In2Al5As6Sb in R3m, no. 160, under biaxial strain of -2.25% in the (0001) plane, other dimensions fixed
functional: PBEsol
calculated band gap: 0.00 eV

Ga5AlN6 in P3m1, no. 156
functional: r²SCAN
remark: without LO-TO splitting
top optical phonon: 796 cm⁻¹

MnCo5P in P4/mmm, no. 123
functional: MACE-MPA-0 (machine-learned potential)
lowest optical phonon at the zone centre (negative if imaginary): 146.8 cm⁻¹

Pt2CuIn in I4/mmm, no. 139
functional: PBEsol
resistivity at 300 K: 3.6 μΩ cm

MgGaTlSe2Te2 in C2, no. 5
functional: PBEsol
lowest optical phonon at the zone centre (negative if imaginary): 47.37 cm⁻¹

TiNiGe in Pnma, no. 62, ε_[010] = -1%, uniaxial
functional: HSE06
calculated band gap: 0.00 eV

AlSb in F-43m, +1.5% biaxial strain in the (110) plane, other dimensions held
functional: PBEsol
energy relative to the unstrained cell: 5.052 meV/atom
mean in-plane stress, positive in tension: 1.823 GPa

Rb2RuBr6 in Fm-3m, no. 225
functional: SevenNet-l3i5 (machine-learned potential)
longitudinal speed of sound in a polycrystal: 2.055 km/s
transverse speed of sound in a polycrystal: 1.077 km/s
elastic Debye temperature: 110.5 K